| crystal | symmetry | theory | result |
|---|---|---|---|
| tetragonal Cu3BiTe4 | #139 | PET-OMat-S (machine-learned potential) | bulk modulus K 62 GPa |
| tetragonal ZnZrNi2 | #123 | LDA | atomic volume 13.3 Å³ per atom |